First-principles data

transition-state theory on PBEsol with r2SCAN+rVV10's prefactor gives a single Ti atom adsorbed on Al(111) at a biaxial strain of −1.5% (remark: not checked against measurements; only a scale, as the barrier is under 3 kT) a hopping rate per path in the easiest direction at 250 °C of 3.2e+11 s⁻¹ and a hopping rate per path in the easiest direction at 400 °C of 5.1e+11 s⁻¹.
transition-state theory on RPBE with r2SCAN+rVV10's prefactor predicts that a single F adatom on Rh(100) (remark: the same calculation in r2SCAN+rVV10 missed its lab check on barriers) has a hopping rate per path in the easiest direction at 25 °C of 6.6e+09 s⁻¹, a hopping rate per path in the easiest direction at 100 °C of 2.6e+10 s⁻¹, a hopping rate per path in the easiest direction at 250 °C of 1.3e+11 s⁻¹ and a hopping rate per path in the easiest direction at 400 °C of 3.2e+11 s⁻¹.
transition-state theory on rev-vdW-DF2 with r2SCAN+rVV10's prefactor gives Si₁/h-BN monolayer (single adatom) (remark: the same calculation in r2SCAN+rVV10 missed its lab check on barriers) a hopping rate per path in the easiest direction at 25 °C of 1.1e+06 s⁻¹, a hopping rate per path in the easiest direction at 100 °C of 2.9e+07 s⁻¹, a hopping rate per path in the easiest direction at 250 °C of 1.2e+09 s⁻¹ and a hopping rate per path in the easiest direction at 400 °C of 9.7e+09 s⁻¹.
transition-state theory on r2SCAN+rVV10 with RPBE's prefactor predicts that a single Si adatom on Ni(100) (remark: this method missed its lab check on barriers) has a hopping rate per path in the easiest direction at 25 °C of 2.7e-05 s⁻¹, a hopping rate per path in the easiest direction at 100 °C of 0.085 s⁻¹, a hopping rate per path in the easiest direction at 250 °C of 850 s⁻¹ and a hopping rate per path in the easiest direction at 400 °C of 140000 s⁻¹.
transition-state theory on RPBE with r2SCAN+rVV10's prefactor gives Mg/TiN(100) (single adatom, bare surface) (remark: the same calculation in r2SCAN+rVV10 missed its lab check on barriers; the program warned about an electronic state; only a scale, as the barrier is under 3 kT) a hopping rate per path in the easiest direction at 400 °C of 6.9e+11 s⁻¹.
transition-state theory on PBEsol gives a single Co adatom on Ta(110) with Cr in a quarter of its top layer (remark: not checked against measurements; functionals disagree on its spin; the added element's arrangement is assumed) a hopping rate per path in the easiest direction at 25 °C of 5e-05 s⁻¹, a hopping rate per path in the easiest direction at 100 °C of 0.11 s⁻¹, a hopping rate per path in the easiest direction at 250 °C of 780 s⁻¹ and a hopping rate per path in the easiest direction at 400 °C of 100000 s⁻¹.
transition-state theory on RPBE with r2SCAN+rVV10's prefactor gives a single W adatom on Cu(111) with Bi in a quarter of its top layer (remark: not checked against measurements; the adatom is metastable, as it's lower once it enters or rearranges the surface; functionals disagree on its spin; the added element's arrangement is assumed) a hopping rate per path in the easiest direction at 25 °C of 19 s⁻¹, a hopping rate per path in the easiest direction at 100 °C of 3400 s⁻¹, a hopping rate per path in the easiest direction at 250 °C of 1.3e+06 s⁻¹ and a hopping rate per path in the easiest direction at 400 °C of 3.4e+07 s⁻¹.
transition-state theory on PBEsol with r2SCAN+rVV10's prefactor predicts that a single Au adatom on Ag(111) under 1.5% of biaxial tension (remark: not checked against measurements) has a hopping rate per path in the easiest direction at 25 °C of 3e+10 s⁻¹.